{"compound": "bare Ru(0001)", "system": "(benzene)(1,3-cyclohexadiene)ruthenium adsorbed on a full inhibitor layer of aniline (bound by aniline → C6H6N* + ½ H2; 1.9 per nm²), 1.57 nm² cell, gas at 10 Pa", "method": "transition-state theory on rev-vdW-DF2//r2SCAN+rVV10", "remark": "not checked against measurements; with estimated vibrations", "log10 of the equilibrium fractional coverage by the intact molecule, ignoring reactions (250 °C)": -6.5}
{"compound": "clean (110) surface of molybdenum", "system": "bis(ethylbenzene)molybdenum adsorbed, 1.12 nm² surface unit cell, gas-phase pressure of 10 Pa", "method": "transition-state theory on r2SCAN+rVV10", "remark": "a structure isn't fully relaxed; crowded by its periodic images; the adsorbed molecule has a nearly broken bond", "log10 of the equilibrium fractional coverage by the intact molecule, ignoring reactions (250 °C)": 0.0}
{"compound": "amorphous SiO2 film surface with an areal OH density of 4.1/nm²", "system": "tricarbonyl(2,3-dimethylbutadiene)ruthenium adsorbed on a full inhibitor layer of trimethoxy(propyl)silane (bound by Si(nPr)(OMe)3 + H* → SiC5H13O2* + CH4O; 2.8 per nm²), 1.45 nm² surface unit cell, gas-phase pressure of 10 Pa", "method": "transition-state theory on ωB97M-V//r2SCAN+rVV10", "remark": "not checked against measurements; one patch of a glass that a learned potential made; the slab has a lower form; with estimated vibrations", "log10 of the equilibrium fractional coverage by the intact molecule, ignoring reactions (250 °C)": -9.0}
{"compound": "amorphous HfO2 film surface with an areal OH density of 6.7/nm²", "system": "dichlorobis(cyclopentadienyl)hafnium adsorbed on a full inhibitor layer of acetylacetone (enol) (bound by Hacac + OH* → C5H7O2* + H2O; 3.3 per nm²), less one molecule per cell,, 1.19 nm² surface unit cell, gas-phase pressure of 10 Pa", "method": "transition-state theory on ωB97M-V//r2SCAN+rVV10", "remark": "not checked against measurements; one patch of a glass that a learned potential made; with estimated vibrations", "log10 of the equilibrium fractional coverage by the intact molecule, ignoring reactions (250 °C)": -7.1}
{"compound": "AlN(0001) with 75% of the surface Al atoms bearing NH2 and 25% bearing NH3", "system": "bis(dimethylamino)dimethylsilane adsorbed, 1.00 nm² surface unit cell, gas-phase pressure of 10 Pa", "method": "transition-state theory on HSE06-D3(BJ)//r2SCAN+rVV10", "remark": "not checked against measurements; the polar slab has an unscreened field", "log10 of the equilibrium fractional coverage by the intact molecule, ignoring reactions (250 °C)": -8.7}
{"compound": "clean (110) surface of tungsten", "system": "tetrakis(dimethylamido)hafnium adsorbed on a full inhibitor layer of acetylacetone (enol) (bound by Hacac → C5H7O2* + ½ H2; 2.7 per nm²), less one molecule per cell,, 1.48 nm² surface unit cell, gas-phase pressure of 10 Pa", "method": "transition-state theory on rev-vdW-DF2//r2SCAN+rVV10", "remark": "not checked against measurements; with estimated vibrations", "log10 of the equilibrium fractional coverage by the intact molecule, ignoring reactions (250 °C)": -9.1}
{"compound": "NH2/NH-terminated amorphous Si3N4 (4.3 NH2/nm², 4.3 NH/nm²)", "system": "thiophene adsorbed, 1.16 nm² surface unit cell, gas-phase pressure of 10 Pa", "method": "transition-state theory on r2SCAN+rVV10", "remark": "not checked against measurements; one patch of a glass that a learned potential made; the slab has a lower form", "log10 of the equilibrium fractional coverage by the intact molecule, ignoring reactions (250 °C)": -7.0}
{"compound": "F-terminated TiN(111) (a full F monolayer on the sites of the next N layer)", "system": "MoF6 adsorbed, 0.93 nm² surface unit cell, gas-phase pressure of 10 Pa", "method": "transition-state theory on optB88-vdW//r2SCAN+rVV10", "remark": "not checked against measurements; includes a rearrangement of the surface", "log10 of the equilibrium fractional coverage by the intact molecule, ignoring reactions (250 °C)": 0.0}
{"compound": "amorphous Al2O3 film surface with an areal OH density of 7.2/nm²", "system": "isopropoxodimethylaluminium adsorbed on a full inhibitor layer of bis(dimethylamino)dimethylsilane (bound by SiMe2(NMe2)2 + H* → SiC4H12N* + C2H7N; 1.8 per nm²), 1.11 nm² surface unit cell, gas-phase pressure of 10 Pa", "method": "transition-state theory on r2SCAN+rVV10", "remark": "not checked against measurements; one patch of a glass that a learned potential made; the slab has a lower form; with estimated vibrations", "log10 of the equilibrium fractional coverage by the intact molecule, ignoring reactions (250 °C)": 0.0}
{"compound": "bare Cu(111)", "system": "(diisopropylamino)silane adsorbed on a full inhibitor layer of aniline (bound by aniline → C6H6N* + ½ H2; 5.4 per nm²), 1.48 nm² cell, gas at 10 Pa", "method": "transition-state theory on r2SCAN+rVV10", "remark": "not checked against measurements; with estimated vibrations", "log10 of the equilibrium fractional coverage by the intact molecule, ignoring reactions (250 °C)": -10.4}